Calculated properties

We ran PBEsol on HSE06 geometries on the complex formed by a gold substitutional and a hydrogen interstitial in Si (charge 0, spin 1, about Cs symmetry, nucleus: Si with 3 Si at 2.33 to 2.35 Å and 1 Au at 2.48 Å, 2.48 Å from the atom with the most spin, mean of 2 alike) (remark: the ground state is unsure; the isotropic part lacks core polarization) and found that its ²⁹Si isotropic hyperfine coupling constant is -44.3 MHz and its anisotropic HF interaction constant b for ²⁹Si (defined by A∥ = a + 2b) is -12.8 MHz.
When an iron interstitial in 4H-SiC (4H polytype, charge 0, spin 1, about C3v symmetry, nucleus: Si with 4 C at 1.85 to 2.05 Å and 1 Fe at 2.21 Å, 2.21 Å from the atom with the most spin, mean of 3 alike) is calculated with r2SCAN on HSE06 geometries (remark: the isotropic part lacks core polarization), the ²⁹Si isotropic hyperfine coupling constant is 11.6 MHz and the anisotropic HF interaction constant b for ²⁹Si (defined by A∥ = a + 2b) is -1.88 MHz.
We ran DD-PBE0 on HSE06 geometries on a sulfur-for-nitrogen substitution in beta-Si3N4 (charge -2, spin 1/2, on the N site with 3 Si at a mean 1.74 Å, about C1 symmetry, nucleus: Si with 3 N at 1.77 to 1.85 Å and 1 Si at 2.44 Å, 3.03 Å from the atom with the most spin) (remark: this charge is never the stable one; the isotropic part lacks core polarization) and found that its ²⁹Si isotropic hyperfine coupling constant is -22.7 MHz and its anisotropic HF interaction constant b for ²⁹Si (defined by A∥ = a + 2b) is -10.9 MHz.
We ran PBEsol on HSE06 geometries on the complex formed by an aluminum-for-silicon substitution and a fluorine-for-oxygen substitution in quartz (SiO2) in P3221 (charge +1, spin 1/2, about C1 symmetry, nucleus: Si with 4 O at 1.59 to 1.65 Å, 1.65 Å from the atom with the most spin) (remark: HSE06, which gave the structure, may spread the hole too far; the isotropic part lacks core polarization) and found that its ²⁹Si isotropic hyperfine coupling constant is 15.1 MHz and its anisotropic HF interaction constant b for ²⁹Si (defined by A∥ = a + 2b) is -0.28 MHz.